Simulation summary

Crystal, Case, Theory, Remark, ²⁹Si Fermi contact term [MHz], ²⁹Si anisotropic hyperfine parameter b (with A∥ = a + 2b) [MHz]
Si, "vanadium interstitial, charge +1, spin 2, about D2d symmetry, nucleus: Si with 4 Si at 2.33 to 2.41 Å and 1 V at 2.48 Å, 2.48 Å from the atom with the most spin, mean of 4 alike", r2SCAN on HSE06 geometries, the ground state is unsure; the isotropic part lacks core polarization, 10.2, -1.83